{"compound": "USn2S4", "space_group": "Pbam", "method": "r2SCAN+rVV10 shifted to the HSE06 gap", "long-wavelength refractive index": 2.71, "electronic dielectric constant": 7.33, "refractive index at 589 nm": 2.99, "Δn (long-wavelength limit)": 0.301, "optical anisotropy Δn (589 nm)": 0.523, "direct absorption onset at α = 1 μm⁻¹ [eV]": 1.70}
{"compound": "Au6InSb", "space_group": "P4/mmm", "method": "r²SCAN", "unscreened intraband plasma energy [eV]": 5.98, "unscreened plasma energy (minimum over polarisation directions) [eV]": 5.34, "plasmonic figure of merit −ε′/ε″ at 633 nm": 0.94, "opaque-surface solar absorptance α_sol [%]": 26, "luminous transmittance of a 10 nm thick film [%]": 24, "width of the hyperbolic region [eV]": 0.00}
{"compound": "In2Te2S", "space_group": "I41md", "method": "r2SCAN+rVV10", "energy separation ΔE to the next valence band [eV]": 0.00}
{"compound": "TiIn2KCl6", "space_group": "P-1", "method": "HSE", "calculated bandgap energy [eV]": 2.36}
{"compound": "Cu4Gd4Fr2S9", "space_group": "C2/m", "method": "r²SCAN", "TCW [K]": -16}
{"compound": "Ga2GeSe", "space_group": "I-42d", "method": "HSE", "calculated minimum vertical gap between the valence and conduction bands [eV]": 1.20, "calculated band-gap energy (incl. SOC) [eV]": 1.11}
{"compound": "Mn5PbCl12", "space_group": "C2/m", "method": "r2SCAN+U+rVV10", "conduction-band effective mass [mₑ]": 2.10}
{"compound": "BaBi2Sb", "space_group": "C2/m", "method": "r2SCAN+rVV10", "cell volume per atom [Å^3/atom]": 34.9}